First-principles data

Formula & System & Method & DD-RSH-CAM energy separation between the deepest defect level and the nearer of the VBM and CBM [eV] \\
\hline
hexagonal cadmium sulphide & Al in an interstitial position & the study of a defect in DD-RSH-CAM (with r2SCAN+rVV10's lattice and size correction) & 0.93 \\